Simulation summary

| Formula | Case | Theory | Remark | Initial-state ΔBE(O 1s) vs. the O mean in the defect-free film [eV] | Initial-state O 1s core-level shift (CLS) from the same atom's binding energy in the pristine structure [eV] |
|---|---|---|---|---|---|
| InGaZnO₄ in the amorphous phase | O atom (bonded to 2 In and 1 Ga; 3.74 Å from the defect) at interstitial H (charge -1; as H on metal; nearest metals Ga at 1.6 Å, In at 2.1 Å, In at 2.7 Å, Zn at 3.3 Å and In at 3.4 Å) | DFT (r2SCAN) | not checked against measurements; a learned potential made the glass; usually not the lowest form at this charge; without the cell's charged background, about 0.2 eV higher per unit of positive charge; with the core hole its sign may differ | -0.37 | -0.17 |